Simulation summary

bixbyite In2O3 in Ia-3, Os on In's site, charge +2, spin 3/2, on the In site with 6 O at a mean 2.18 Å, about S6 symmetry, nucleus: O with 1 Os at 1.97 Å and 3 In at 2.24 to 2.33 Å, 1.97 Å from the atom with the most spin, mean of 6 alike
functional: r2SCAN on HSE06 geometries
¹⁷O nuclear quadrupole coupling e²Qq/h: -3.44 MHz
∫(ρ↑ − ρ↓) dV over the atom's Voronoi cell: 0.117 electrons

alpha-Al2O3 in No. 167, lanthanum on the aluminum site neighboring interstitial oxygen, charge +2, spin 1, about C1 symmetry, nucleus: O with 4 Al at 1.86 to 2.02 Å, 4.81 Å from the atom with the most spin
functional: r2SCAN on HSE06 geometries
¹⁷O nuclear quadrupole coupling e²Qq/h: 1.33 MHz
∫(ρ↑ − ρ↓) dV over the atom's Voronoi cell: 0.116 electrons

tetragonal HfSiO4 in No. 141, fluorine on the oxygen site neighboring silicon on the hafnium site, charge 0, spin 1/2, about C1 symmetry, nucleus: O with 2 Si at 1.66 to 1.70 Å and 1 Hf at 2.30 Å, 1.7 Å from the atom with the most spin
functional: r2SCAN on HSE06 geometries
¹⁷O nuclear quadrupole coupling e²Qq/h: -4.81 MHz
∫(ρ↑ − ρ↓) dV over the atom's Voronoi cell: 0.041 electrons

monoclinic ZrO2, tin on the zirconium site, charge -1, spin 1/2, about C1 symmetry, nucleus: O with 2 Zr at 2.01 to 2.12 Å and 1 Sn at 2.07 Å, 2.07 Å from the atom with the most spin
functional: r2SCAN on HSE06 geometries
remark: this charge is never the stable one
¹⁷O nuclear quadrupole coupling e²Qq/h: -2.01 MHz
∫(ρ↑ − ρ↓) dV over the atom's Voronoi cell: 0.060 electrons